Calculated properties

With rev-vdW-DF2, we obtain for the reaction BH2* → BH* + H* on W(110) (remark: not checked against measurements) a reaction energy for separately adsorbed reactants and products of -0.02 eV.